First-principles data

| formula | symmetry | case | method | remark | formation enthalpy [eV per atom] |
|---|---|---|---|---|---|
| NiCoMo2 | #25 | - | HSE06 hybrid DFT | doubtful: it includes the strain energy of another functional's geometry | 0.30 |
| Pb3SnSe2S2 | Pmm2 | 2 + 2 superlattice | WC | - | -0.59 |
| MnAsTe2 | #164 | 3/3 superlattice | PET-OMat-S (machine-learned potential) | - | 0.02 |
| Cr2TiSe4 | C2/m | - | DFT (PBEsol) | - | -0.70 |
| Ta4CuGa | I422 | - | r2SCAN meta-GGA | - | -0.14 |
| ScLuSe4 | #99 | 3/3 superlattice | DFT (PBEsol) | - | -1.42 |
| Pb2Pd2SeS | #7 | 2/2 superlattice | rMS-RPBEl | doubtful: it includes the strain energy of another functional's geometry | -0.27 |
| Mg4CdZnTi2 | #123 | 2/2 superlattice | HSE06 hybrid DFT | - | 0.09 |